Computed values

Q: What does HSE give for Cs₂ZnPdF₆ (I4/mmm)?
A: The computed smallest valence-to-conduction band separation at the same k-point is 3.65 eV.

Task: estimate the r²SCAN+U result for Sr₂CoO₄ (Cmmm).
Answer: heat of formation -2.27 eV per atom

Q: What does GGA-PBE give for KMnCl₃ (Pnma)?
A: The computed E_gap is 2.54 eV.

Q: What does r²SCAN+U give for Ba₅LaNi₂O₁₀ (Fmm2) (remark: the magnetic order is undecided)?
A: The magnetic moment is 0.00 μB/atom.

Task: estimate the r²SCAN+U result for Ag₃VF₆ (C2/m).
Answer: computed E_gap 0.83 eV

Q: What does r²SCAN give for Ba₂CaWO₆ (I4/m)?
A: The mass per unit volume is 6.66 g/cm3, the signed distance to the hull of all other phases (positive above) is -69 meV/atom and the cohesive energy per atom is 6.19 eV per atom.

Q: What does r²SCAN+U give for CuMnF4 (P1)?
A: The heat of formation is -2.37 eV per atom.

Task: estimate the GGA-PBE result for LuWB₄ (Cmmm).
Answer: computed E_gap 0.00 eV

Task: estimate the r²SCAN+U result for HgMo₂F₆ (Fm3̄m).
Answer: heat of formation -2.34 eV per atom

Q: What does HSE give for Tl₄Ca₃O₉ (C2/m)?
A: The computed smallest valence-to-conduction band separation at the same k-point is 2.24 eV, the mass per unit volume is 8.11 g/cm3 and the signed distance to the hull of all other phases (positive above) is 11 meV/atom.

Q: What does r²SCAN+U give for BeCoF₄ (I4̄)?
A: The mass per unit volume is 2.43 g/cm3 and the signed distance to the hull of all other phases (positive above) is 123 meV/atom.

Task: estimate the r²SCAN+rVV10 result for H₃SiAsO₆ (P6₃).
Answer: mass per unit volume 3.72 g/cm3, signed distance to the hull of all other phases (positive above) 53 meV/atom and cohesive energy per atom 4.54 eV per atom

Q: What does GGA-PBE give for TiVMn₃ (P4/nmm)?
A: The heat of formation is -0.17 eV per atom.

Task: estimate the r²SCAN result for CaLa2Os (Pnma).
Answer: V/N 30.7 Å³ per atom

Task: estimate the r²SCAN result for AgSnSe₂ (R3̄m).
Answer: heat of formation -0.34 eV per atom
Experimentally, AgSnSe2 (Fm-3m) has a formation enthalpy of -124.9 kJ/mol (298 K).

Task: estimate the r²SCAN result for EuPd2As2 (I4/mmm).
Answer: mass per unit volume 8.85 g/cm3, signed distance to the hull of all other phases (positive above) -6 meV/atom, cohesive energy per atom 4.10 eV per atom and electronic density of states at the Fermi level N(E_F) 0.49 per eV per atom